DFT results

1. ZrTi3N3 in Cm: linear response in PBEsol electron-phonon mass enhancement parameter λ 0.39
2. strontium nickel germanide (SrNi2Ge) in P6_3/mmc, (0001) slab, spin polarisation off: r2SCAN γ_surf 1.04 J/m²
3. B2P2O7F2 in P3: r2SCAN density 2.78 g cm⁻³, energy above the convex hull of competing phases 28 meV per atom, cohesive energy (E_coh) 5.67 eV/atom
4. KAcS2 in P4/mmm: HSE06 calculated VBM–CBM gap 1.33 eV
5. ZnIn2Se3 in R3m, bands: hse06, direction: fastest, kelvin: 300, field: 100, length: 50: ensemble Monte Carlo (on r2SCAN's valleys corrected by HSE06) mean electron velocity over the first 50 nm of travel (E = 100 kV/cm) 2.32 10⁷ cm/s, electron mobility parallel to the electric field (Monte Carlo) 810 cm² V⁻¹ s⁻¹
6. WRe8C in Pmn21: r2SCAN density 20.15 g cm⁻³, energy above the convex hull of competing phases 48 meV per atom, cohesive energy (E_coh) 7.58 eV/atom, electronic density of states at the Fermi level N(E_F) 0.66 per eV per atom
7. K13Na2Te in P-3m1: r2SCAN volume 70.6 Å³/atom
8. K3BaYZrSb4 in P1: r2SCAN magnetic moment per atom 0.00 μB/atom
9. strontium calcium lead selenide (Sr2CaPbSe4) in P4/mmm: HSE06 calculated VBM–CBM gap 1.70 eV
10. palladium platinum sulfide (PdPt2S3) in P4_2/mmc: r2SCAN magnetic moment per atom 0.00 μB/atom
11. scandium copper antimonide (Sc3Cu3Sb4) in I-43d: r2SCAN K_0 87 GPa
12. calcium copper nitride (Ca2CuN2) in I4/mmm: r2SCAN volume 15.4 Å³/atom